DFT results

Within PBEsol, TaP (I41md) (-0.8% uniaxial strain along [100]) is found to have a lowest zone-center optical phonon frequency (negative if imaginary) of 143.8 cm^-1. Within PET-OMat-S (machine-learned potential), Fe₄Ni (I4/mmm, No. 139) is found to have a lowest zone-center optical phonon frequency (negative if imaginary) of 88.79 cm^-1. Within PBE, ordered Sc₀.₅Ga₀.₅N (R3m, No. 160) (using the InGaN₂ cell parameters) is found to have a lowest zone-center optical phonon frequency (negative if imaginary) of 129.7 cm^-1. Within PET-OMat-S (machine-learned potential), TiSiC2 (P3m1) (+2% biaxial strain in the (0001) plane, other dimensions held) is found to have a lowest zone-center optical phonon frequency (negative if imaginary) of 195.0 cm^-1.